crystal  symmetry  case  method  remark  result
AgScSe2  P-421m, No. 113  -  SevenNet-0 (machine-learned potential)  -  c44 20.97 GPa; polycrystalline Poisson's ratio ν (Hill average) 0.328; polycrystalline longitudinal elastic wave velocity vl 3.797 km s⁻¹; polycrystalline transverse sound velocity 1.921 km s⁻¹; Debye temperature from elastic constants 227.5 K
Mo2CaBaO8  I-4, No. 82  -  HSE06  doubtful: it includes the strain energy of another functional's geometry  E_form -2.57 eV atom⁻¹
PtSbSe  P213, No. 198  -  MS-PBEl  -  density of states N(E) averaged over approximately EF ± 0.4 eV 0.424 states/eV per atom
As2Se3  C2/m, No. 12  at a pressure of 1.5 GPa  GLLB-SC  doubtful  directionally averaged hole effective mass (harmonic mean) 0.348 m₀
ZrOs2Sn  Fm-3m  -  GGA-PBEsol  -  E_form -0.22 eV atom⁻¹
CuTiB  P-3m1, No. 164  -  MACE-MPA-0 (machine-learned potential)  -  bulk elastic modulus 142 GPa
Ti5Pd2NiSi8  Pm  -2% biaxial strain in the (001) plane  r²SCAN  -  first-shell Ni bond distance (max.) 2.446 Å; strain component in the direction normal to (001) 1.763 %
In2Ca3O6  I4/mmm, No. 139  at a pressure of 3 GPa  r²SCAN  -  V/N 14.2 Å^3/atom
SnSi5  P2/c, No. 13  -  PET-OMat-S (machine-learned potential)  -  V/N 22.6 Å^3/atom
AgKC2N2  R-3m, No. 166  -  GGA-PBEsol  -  c44 0.39 GPa; median of the optical transition energies 8.333 eV
AuGaS2  P42/m  on the lattice of AuAlS2  HSE06  -  calculated minimum direct band gap 4.319 eV; polycrystalline shear modulus in the Voigt-Reuss-Hill approximation 5.62 GPa; E_Hill 14.19 GPa; c11 18.16 GPa; c12 -3.82 GPa; c13 7.01 GPa
Pb4SSe2Te  C2/m, No. 12  (001) in-plane biaxial strain of +1.5%, no out-of-plane cell relaxation  HSE06  -  calculated minimum direct band gap 0.898 eV
Mg4Be3S6Se  R3m  -  r²SCAN  -  V/N 19.4 Å^3/atom
La2Nb2C3  C2/m  -  r²SCAN  -  density of states N(E) averaged over approximately EF ± 0.2 eV 0.699 states/eV per atom
InGaPAs  Cm  +3% uniaxial strain along [001], other dimensions held  LAK  -  calculated minimum direct band gap 0.704 eV
Zn6HgS7  R3m, No. 160  -  r2SCAN+rVV10  -  directionally averaged hole effective mass (harmonic mean) 0.560 m₀
MoN  P63/mmc, No. 194  -0.5% (11-20) biaxial strain  HSE06  -  density of states N(E) averaged over approximately EF ± 0.2 eV 0.274 states/eV per atom; strain energy 1.306 meV per atom; avg. in-plane stress (+ = tension) -4.315 GPa
Rb2MgMnF6  P4/mmm  +1% biaxial strain in the (001) plane  PBEsol+U  not the ground state  magnetic moment per atom 0.50 μB per atom
Bi2CoLa  P4/nmm, No. 129  -  MACE-MPA-0 (machine-learned potential)  -  minimum optical phonon frequency ω_min at the Γ point (imaginary modes negative) -37.10 cm^-1
Zn4Lu  I4/mmm, No. 139  -  HSE03  -  V/N 17.5 Å^3/atom
InNi3Y2Ge4  P-4m2, No. 115  -  MACE-MPA-0 (machine-learned potential)  -  c44 44.86 GPa; polycrystalline Poisson's ratio ν (Hill average) 0.319; polycrystalline longitudinal elastic wave velocity vl 4.698 km s⁻¹; polycrystalline transverse sound velocity 2.421 km s⁻¹; Debye temperature from elastic constants 310.7 K
Cr2ScGe2  I4/mmm, No. 139  -  GGA-PBEsol  -  density of states N(E) averaged over approximately EF ± 0.2 eV 0.501 states/eV per atom; largest on-site spin moment 1.879 μB
CdBa2Se2F2  P-4m2, No. 115  -  GGA-PBEsol  -  E_form -2.45 eV atom⁻¹
YAgAl  P-62m  -  HSE06  -  density of states N(E) averaged over approximately EF ± 0.2 eV 0.493 states/eV per atom; ΔE relative to Imm2 34.70 meV per atom